DFT results

compound & symmetry & case & theory & result \\
\hline
Ag2 S1 Se3 Y2 & Cm & - & DFT (LDA) & ΔH$_f$ -1.29 eV per atom \\
InGa6As5Sb2 & Imm2 & -2% biaxial strain in the (001) plane & PET-OMAD-S (machine-learned potential) & volume per atom 24.5 Å³/atom \\